Calculated properties

formula & symmetry & system & theory & remark & formation energy per atom [eV per atom] \\
\hline
AgIrPt4Al8 & P2/m & - & DFT-LDA & doubtful: it includes the strain energy of another functional's geometry & -0.88 \\
triclinic C$_{14}$H$_4$Cl$_6$N$_4$ & P$\bar{1}$ & - & r2SCAN+D3(BJ)-ATM+SOC & - & -0.05 \\
Al4TeSeS2 & P1 & - & rev-vdW-DF2 & - & -0.76 \\
tetragonal VAu$_3$ & I4/mmm & - & HSE & not the ground state; doubtful: it includes the strain energy of another functional's geometry & -0.17 \\
VPt2S2Se4 & P3m1 & spins ferromagnetic & r2SCAN-L & doubtful: it includes the strain energy of another functional's geometry & -0.51 \\
orthorhombic Pb$_5$Sn$_2$Se$_7$ & Immm & Immm-ordered, unlike-pair fraction 29% & GGA-PBEsol & - & -0.51 \\
rhombohedral Ge$_3$Te$_4$ & R$\bar{3}$m & - & rev-vdW-DF2 & - & -0.06 \\
UPt4Cu & F-43m & - & PET-OMat-S (machine-learned potential) & - & -0.49 \\